Calculated properties

[r2SCAN with spin–orbit coupling] RbCr(C2O4)2·2H2O in C2/m: magnetic anisotropy constant = 0.051 MJ/m³, magnetic anisotropy energy = 0.077 meV per magnetic atom
[r2SCAN with spin–orbit coupling] tetragonal intermetallic VAu₆In in P4/mmm: orbital moments (spins along c, V) = 0.063 μB, orbital moments (spins along c, In) = 0.003 μB, orbital moments (spins along a, V) = 0.067 μB, orbital moments (spins along a, In) = -0.001 μB
[HSE06] a-Hf₃₃.₃₃O₆₆.₆₇ (at.%), Pd atom occupying a Hf site (PdHf), averaged over sites (remark: this method missed its lab check; a learned potential made the glass): vertical level above valence band (charge -1 to -2) = 3.43 eV, vertical level below conduction band (charge -1 to -2) = 2.19 eV, vertical level above valence band (charge -2 to -1) = 0.68 eV, vertical level below conduction band (charge -2 to -1) = 4.94 eV, vertical level above valence band (charge -2 to -3) = 5.11 eV, vertical level below conduction band (charge -2 to -3) = 0.50 eV
[r2SCAN with spin–orbit coupling] 6H hexagonal perovskite Ba₃SrTa₂O₉, electron transport: highest power factor over relaxation time (900 K) = 15 ×10¹⁰ W/(m K² s)
[r2SCAN+rVV10] CuCdCl4·4H2O in P-1: rms displacement at 298 K (O, a) = 0.178 Å, rms displacement at 298 K (O, b) = 0.149 Å, rms displacement at 298 K (O, c) = 0.153 Å, rms displacement at 298 K (H, a) = 0.235 Å, rms displacement at 298 K (H, b) = 0.215 Å, rms displacement at 298 K (H, c) = 0.231 Å
[r²SCAN] Y5RuAu2 in Pbam: quadrupole coupling size (Au) = 330 MHz, highest NQR line (Au) = 170 MHz
[r2SCAN with HSE06 band edges] tetragonal Sm₂Ti₂O₅S₂ in I4/mmm, interstitial H atom (Hᵢ) (remark: further charges may be stable; 4f levels left out): transition level below conduction band (+1/-1) = 0.05 eV
[r2SCAN with spin–orbit coupling] monoclinic sodium copper manganese oxide Na₂CuMnO₄ in P2/m: orbital moments (spins along [−0.59 0 1], Mn) = -0.017 μB, orbital moments (spins along [1 0 0.81], Mn) = -0.003 μB